Compound	Space group	System	Functional	Remark	Result
abstraction reaction Ta(CH<sub>3</sub>)<sub>3</sub>Cl<sub>2</sub> + SiCl<sub>3</sub> → Ta(CH<sub>3</sub>)<sub>3</sub>Cl + SiCl<sub>4</sub> in the gas phase	-	-	ωB97X-D3(BJ)	-	Hirshfeld atomic charge of tantalum in product 1 0.62 e; newly formed Si–Cl bond distance in product 2 2.02 Å; Mayer bond order (MBO) of the newly formed Si–Cl bond in the second product 1.25; Hirshfeld charge of the silicon atom in the second product 0.34 e
α-cristobalite SiO<sub>2</sub>(101) slab with 4.9 Si–H units per nm²	-	one impact of a neutral 25 eV Ar atom, θ = 0°, impact point 0.1 Å from the uppermost Si atom, impact parameter 0.68 Å to an H at +1.3 Å and 0.10 Å to an Si at 0 Å relative to the top, T<sub>s</sub> = 0 K	r2SCAN molecular dynamics	the total energy wasn't well conserved; one trajectory, not a mean	kinetic energy of the remaining atoms at the end of the simulation (347 fs) 7.18 eV; increase in potential energy at the end of the 347 fs run 6.90 eV; E<sub>diss</sub> (damping into the surrounding solid, end of the 347 fs run) 10.35 eV
cubic Si	Fd-3m, cubic	Mg interstitial at the perfect 60° dislocation, Burgers vector 1/2⟨110⟩, line along ⟨110⟩, glide plane (111), core structure: glide set, with a 5/7 ring and its core atoms paired along the line, one defect per 15.4 Å of line	DFT (r2SCAN)	-	nearest-neighbor distance of Mg at the dislocation core, charge state 0 2.56 Å; net atomic charge of Mg at the dislocation core from Löwdin population analysis, charge state 0 1.39 e; distance of the lowest-energy site from the dislocation core centre, charge state 0 2.5 Å; excess Voronoi cell volume in the defect-free core at its preferred segregation site (charge state 0) 3.0 %
polar Pca2_1 Hf<sub>0.5</sub>Zr<sub>0.5</sub>O<sub>2</sub>(001) slab between two TaC(110) electrodes held at the same potential	-	d = 8 cation planes, ordered cation sublattice, B1-phase TaC strained to be commensurate with the film, one domain, abrupt junctions, P referred to the cubic fluorite parent phase	LDA on r2SCAN+rVV10 geometries	the same calculation in r2SCAN+rVV10 missed its lab check; includes any change in the interface's bonding	Φ<sub>n</sub>(P away from electrode) − Φ<sub>n</sub>(P toward electrode) 1.13 eV
Σ17 (530)[001] symmetric tilt boundary of a diamond-cubic germanium bicrystal	-	-	DFT (r2SCAN)	not checked against measurements	work of separation, W<sub>sep</sub> 1.84 J m-2
P occupying a lattice site of Si with additional H near the interface between a film of HfO<sub>2</sub> and its Si(001) substrate	-	d = 8.5 Å into Si, interface 1: upper Si(001)/HfO<sub>2</sub>	HISS	one site in one model; the passivant doesn't stay bonded at the defect; not checked against measurements	E<sub>bind</sub> (isolated H atom reference, E<sub>F</sub> = E<sub>VBM</sub>(Si), > 0 if bound) 1.18 eV; binding energy E<sub>b</sub> with respect to a free H atom (E<sub>F</sub> at Si mid-gap, E<sub>b</sub> > 0 if bound) 0.87 eV; E<sub>b</sub> vs. free H atom (E<sub>F</sub> = E<sub>C</sub> of Si, positive if bound) 1.58 eV
a-HfO<sub>2</sub> on a-SiO<sub>2</sub>	-	Si atom (bonded to 4 O at 1.59 to 1.67 Å; 2.2 Å from the defect's centre; 1.0 Å into the amorphous SiO2 from the interface) at interstitial H (charge +1; 0.1 Å into the amorphous SiO2 from the interface) in a stack	hybrid DFT (HSE06)	one small model of the interface	ground-state IAO charge of Si 1.78 e
amorphous GeS2	-	reaction Ge-S + H2S → Ge-SH + H-S of one molecule with one Ge-S bond, at one 2.26 Å bond picked as typical, with the attacked Ge bonded to 4 S, and the leaving S to 2 Ge at an angle of 82° to the bond, before the molecule comes	r2SCAN+rVV10	a learned potential made the glass	partial charge of the attacked germanium from Bader analysis 1.39 e; AIM charge on the departing sulfur atom -0.71 e
amorphous SiOₓ with x = 1.5 (modelled as Si44O66)	-	one N2 molecule, at one cell's bottleneck, in a ring of 8 Si and 6 O atoms, centred 2.07 Å from the nearest atom of the undisturbed glass, closest contact N to O 2.44 Å, at the transition state	r2SCAN+rVV10	the glass is a bond-switching model; the top is approximate, as no saddle converged	net Bader charge on the molecule -0.05 e; guest molecule bond length 1.113 Å; displacement of the most displaced atom of the amorphous host 0.51 Å; ΔE<sub>strain</sub> of the amorphous host 0.63 eV
non-crystalline In–Ga–Zn oxide with [In]:[Ga]:[Zn] = 1:4:1	-	Ga atom (bonded to 4 O; to 5 O without the defect; 2.18 Å from the defect) at an O vacancy with one H 2.5 Å away (charge +1; as H on metal; the missing O was bonded to 3 Ga; the metals nearest to the vacant site are Ga at 1.8 Å, Ga at 2.2 Å, Ga at 2.3 Å, Zn at 2.8 Å and Ga at 3.1 Å)	HSE06 on r2SCAN geometries	such values missed their lab check; a learned potential made the glass	⁷¹Ga quadrupolar coupling constant C_Q 18.6 MHz
reaction Ti(CH3)Cl3* → Ti(CH2)Cl3* + H* on Al-terminated γ-TiAl(110) precovered with 6.6 C2H5 per nm²	-	periodic surface cell of 1.37 square nanometres	r2SCAN+rVV10//rev-vdW-DF2	the same calculation in rev-vdW-DF2 missed its lab check on clean surfaces' barriers; the surface itself rearranges; the layer rearranges into a higher form than its reference, and a lower one may exist; may include a further rebuilding of the surface; the slab's lower magnetic state isn't used; it binds differently on the clean surface	transition-state energy relative to that on the clean surface, both referenced to the gas phase 3.41 eV
gaseous GeH3(hmds)	-	name: (bis(trimethylsilyl)amino)germane	ωB97M-V//ωB97X-D3(BJ)	the ion is at best metastable	proportion of Ge 4p character in the extra electron's orbital in the optimised anion structure 40 %; proportion of Ge 4s character in the extra electron's orbital in the optimised anion structure 16 %; proportion of H 1s character in the extra electron's orbital in the optimised anion structure 16 %; proportion of N 2p character in the extra electron's orbital in the optimised anion structure 15 %; root-mean-square radius of the excess electron's orbital at the optimized anion geometry 2.2 Å
gaseous FeCpMe(CO)2	-	name: dicarbonyl(cyclopentadienyl)(methyl)iron	binary-encounter-Bethe (BEB) theory on G0W0 levels//ωB97X-D3(BJ)	not checked against measurements	total electron impact ionisation cross-section at 50 eV 22.5 Å²; total electron impact ionisation cross-section at 70 eV 24.5 Å²; total electron impact ionisation cross-section at 100 eV 24.7 Å²; total electron impact ionisation cross-section at 200 eV 20.7 Å²; total electron impact ionisation cross-section at 500 eV 12.8 Å²; total electron impact ionisation cross-section at 1000 eV 7.90 Å²
single sulfur atom on the (0001) face of hafnium	-	-	transition-state theory on PBEsol	the same calculation in r2SCAN+rVV10 missed its lab check on barriers	hop frequency per pathway in the easiest direction at 25 °C 9.4e+08 s⁻¹; hop frequency per pathway in the easiest direction at 100 °C 5e+09 s⁻¹; hop frequency per pathway in the easiest direction at 250 °C 3.3e+10 s⁻¹; hop frequency per pathway in the easiest direction at 400 °C 9.5e+10 s⁻¹
amorphous ternary oxide containing indium and gallium in a mole ratio of 3 to 1	-	In atom (with a share of the trapped electrons; neighbours O at 2.10, 2.25, 2.26 and 2.44 Å; nearest metal In at 3.04 Å; 1.68 Å from the defect) at an O vacancy (charge 0; the missing O was bonded to 4 In; nearest metals In at 1.7 Å, In at 2.3 Å, In at 2.6 Å, In at 2.7 Å and Ga at 2.9 Å)	DFT (r2SCAN)	a learned potential made the glass; it may ionize in a larger cell	defect-induced increase in the s-electron population of the atom's sphere 0.18
TiO<sub>2</sub> in the rutile structure with Pb on 1 of the Ti sites and F on 2 of the O sites in 16 formula units	-	lowest-energy arrangement identified, unstressed, C2, a ≤ b in the ideal rutile setting, single-domain constant-strain response at 0 K	DFT (PBEsol)	the same calculation in r2SCAN+rVV10 missed its lab check; the rutile cell can't hold a distortion that may lower it; a very soft mode makes the permittivity uncertain along one axis; the cell is polar, so this may be a frozen ferroelectric's response; the gap is narrow, which makes responses unsure; undoped rutile TiO2 comes out much too soft	smallest principal value of the zero-frequency dielectric tensor 60.7; middle principal value of the diagonalised static permittivity tensor 263; largest principal zero-frequency dielectric constant 364